First-principles data

At the r²SCAN+rVV10 level, C10H16B2Cl6P2 (#36) shows an energy separation ΔE to the next valence band of 0.00 eV.
At the r²SCAN+rVV10 level, RbCaCdBr5 (#15) shows an energy separation ΔE to the next valence band of 0.01 eV.